Within r²SCAN on r²SCAN+rVV10 geometries, a surface Mo atom (bonded to 10 Mo, and to O of the adsorbate; 0.1 Å above the adsorbate-free surface's top heavy atom) beside intact adsorbed BuOH on Mo(110) (clean surface) (θ = 0.89 nm⁻²) is found to have a Bader charge on Mo in the ground state of 0.19 e and a final-state partial charge on Mo from Bader analysis, including the charge of the core hole of -0.24 e.